Crystal & Space group & System & Method & Remark & Result & measured \\
\hline
BiSnTe & P$\bar{3}$m1 & - & HSE06, intrinsic part, bands filled at 300 K & - & σ$_{SH}$ (HSE06) 634 ħ/e S/cm; SHC for spin along the spin-current direction (HSE06) 164 ħ/e S/cm & - \\
Fe$_2$Ni$_3$Pt$_3$ & Im$\bar{3}$m & - & r²SCAN & - & V/N 13 Å^3/atom & - \\
Ag$_2$BiNi$_2$(AsO$_4$)$_3$ & I4$_1$/acd & temperature: 300, mass of: As, mass: 50.9 & Boltzmann equation in r2SCAN+U, with As's mass set to 50.9 & without scattering by spins & κ$_l$,avg (300 K, BTE, r2SCAN+U, mass of one element modified) 1.72 W/m·K; lattice thermal conductivity along the most conductive direction at 300 K from the Boltzmann transport equation (r2SCAN+U, atomic mass of one element changed) 1.73 W/m·K; lattice thermal conductivity along the least conductive direction at 300 K (BTE, r2SCAN+U, atomic mass of one element modified) 1.70 W/m·K; lattice thermal conductivity anisotropy ratio κ$_{max}$/κ$_{min}$ at 300 K (BTE, r2SCAN+U, one element's mass changed) 1.02; r2SCAN+U BTE mean phonon thermal conductivity κ$_{ph}$ at 300 K with no isotope disorder and the mass of one element substituted 1.72 W/m·K; r²SCAN+U phonon BTE thermal conductivity in the a direction at 300 K with a modified mass for one atomic species 1.73 W/m·K & - \\
Rb$_6$Cr$_7$Te$_{10}$ & Amm2 & - & r²SCAN & - & V/N 36 Å^3/atom & - \\
Cs$_2$HgBr$_3$Cl & Pnma & - & r2SCAN+rVV10 & - & net magnetic moment μ 0.0 μB/atom & - \\
Y$_6$N$_5$ & C2/m & (021) surface plane & r²SCAN & - & electron work function 2.9 eV & - \\
NiO(OH) & Pnma & - & r2SCAN+U & - & net magnetic moment μ 0.2 μB/atom & - \\
SrBr$_2$ & Pbca & - & r²SCAN & - & heat of formation -2.4 eV per atom & SrBr2 (α, P4/n): formation enthalpy = -718 kJ/mol (298 K) \\
SrAgAs & P63/mmc & - & QSGW with the vertex & - & minimum direct band gap from QSGW with vertex corrections 0.49 eV & - \\
GaTiTaO$_6$ & P4$_2$nm & - & HSE & - & V/N 11 Å^3/atom & - \\
Cs$_2$ZrO$_3$ & Cmcm & - & HSE & - & calculated bandgap 5.4 eV & - \\
Si$_2$ON$_2$ & Pbcn & - & r²SCAN & - & K$_0$ 131 GPa & - \\